Calculated properties

compound	space group	system	method	remark	result
non-crystalline In-Ga oxide of metal composition In:Ga = 1:5	-	O atom (bonded to 3 Ga at 1.82 to 1.92 Å) (the lower in coupling of 2 such), non-defective cell, melt-quench realization 8	DFT-r2SCAN	such values missed their lab check; a learned potential made the glass	oxygen-17 quadrupolar coupling C_Q 4.89 MHz; ηQ 0.41
TiSi2	Cmcm	free-standing 1.51 nm diameter [001] nanowire, 45 atoms per repeat, as Ti15Si30	PBEsol on rescaled r²SCAN geometries	-	maximum atomic magnetic moment 0.23 μ_B; minimum local magnetic moment (negative if antiparallel to the largest) -0.01 μ_B; sum of local magnetic moments per 45-atom cell 0.70 μ_B
gas-phase oxidative addition of Si₂H₆ to CoH(PF₃)₃ to form CoH(SiH₃)₂(PF₃)₃	-	-	PW6B95-D3(BJ)//ωB97X-D3(BJ)	the same calculation in ωB97M-V missed its lab check on transition metals' reaction enthalpies	molar reaction enthalpy ΔrH at T = 298 K -141.8 kJ mol⁻¹
thermal ALD of CuAl2 on Al-terminated θ-CuAl2(001) from [CuI]3, then Al(CH3)3, then H2	-	doses: 10 Pa for 2 s then 100 Pa for 10 s then 100 Pa for 10 s, with 5 s purges	a mean-field microkinetic model on RPBE//rev-vdW-DF2 (worse than guessing on published processes)	this model missed its lab check; growth may be false or begin too cold, as the functionals may put it too far downhill; growth from the precursor alone may be false; saturation is unsure, as dense layers rebuild the surface; unlimited, CVD-like growth from an endless supply of gas, off the film's composition, with solid C favoured	net Al atom uptake per ALD cycle at 400 °C 1.3 atoms/nm²; net Cu atom uptake per ALD cycle at 400 °C 20 atoms/nm²